Calculated properties

Within HSE06+D3, Cs2KNa4SbTe2 (I4/mmm) is found to have a calculated band gap with SOC of 1.81 eV and an energy relative to competing phases of 6 meV atom⁻¹.
Within HSE06, Zn2PdRe2TeO14 (P-31c, no. 163) is found to have a calculated band gap with SOC of 3.55 eV.
Within HSE06, NaLi4Mg4Zn5BeAl5Te20 (P1, no. 1) is found to have a calculated band gap with SOC of 2.55 eV.
Hf7RuO16 (P1, no. 1) was studied in HSE06, where its calculated band gap with SOC equals 2.30 eV.
Within r2SCANh, Hf12PN15 (R3, no. 146) is found to have a calculated band gap with SOC of 1.68 eV, a density ρ of 12.50 g/cc and an energy relative to competing phases of 190 meV atom⁻¹.
Zr8OsW15O64 (R3, no. 146) was studied in HSE06, where its calculated band gap with SOC equals 2.19 eV.
Zn7Be24SnTe32 (P-43m) was studied in r2SCANh, where its calculated band gap with SOC equals 1.40 eV, its density ρ equals 5.18 g/cc and its energy relative to competing phases equals 54 meV atom⁻¹.
K3BaSc4AsSe7 (Cm, no. 8) was studied in HSE06, where its calculated band gap with SOC equals 1.53 eV.
Within r2SCANh, Cs8Sn7PoI8O48 (P3, no. 143) is found to have a calculated band gap with SOC of 3.20 eV and an energy relative to competing phases of 53 meV atom⁻¹.
Within r2SCANh, PbCu16Mg8Si7Se24S8 (Cm) is found to have a calculated band gap with SOC of 1.16 eV, a density ρ of 4.57 g/cc and an energy relative to competing phases of 24 meV atom⁻¹.
AuTh2Nb3O12 (C2/c, no. 15) was studied in HSE06, where its calculated band gap with SOC equals 3.08 eV.
Within HSE06, Sn12Ge3IrO31F (Fmm2) is found to have a calculated band gap with SOC of 0.80 eV, a density ρ of 7.08 g/cc and an energy relative to competing phases of 56 meV atom⁻¹.
Within HSE06, Na4MgGa2SnO8 (P2/m) is found to have a calculated band gap with SOC of 4.84 eV.
Na3AgY4CdF18 (P3) was studied in HSE06, where its calculated band gap with SOC equals 5.50 eV.
Within HSE06, Mg31Zn8RuO40 (P4/mmm, no. 123) is found to have a calculated band gap with SOC of 2.72 eV.
Mg8Cd16Zn7PdO32 (C2/m, no. 12) was studied in r2SCANh, where its calculated band gap with SOC equals 0.88 eV, its density ρ equals 7.07 g/cc and its energy relative to competing phases equals 97 meV atom⁻¹.